Calculated properties

Crystal & System & Functional & Remark & Core-level S 2p3/2 binding energy (from the Fermi level, calibrated to one measured line) [eV] \\
\hline
clean NiAl(110) slab & S atom (bonded to H and C, and to Ni of the surface) of intact adsorbed MeSH, coverage = 1.08/nm2 & RPBE ΔSCF on r2SCAN+rVV10 geometries & its lab check passed, but had no case like this & 163.76 \\